First-principles data

- surface reaction Mo(PF₂)₂(PF₃)₃_ads → Mo(PF₂)₂(PF₃)₂_ads + PF₃_ads over Mo(110): optB88-vdW//rev-vdW-DF2 (remark: this method puts whole depositions too far uphill; a bond is so stretched that an adsorbate may be little more than its pieces) reaction energy for separately adsorbed reactants and products -0.53 eV
- clean Ru(0001) surface, reaction MoO2Cl2 → MoO2Cl* + Cl* at a full inhibitor layer of trimethoxy(propyl)silane (bound by Si(nPr)(OMe)3 → SiC6H15O3* + ½ H2; 1.9 per nm²), less one molecule per cell,, surface cell area 1.57 nm²: r²SCAN+rVV10 (remark: not checked against measurements) E(adsorbed products) − E(separated reactants) -4.13 eV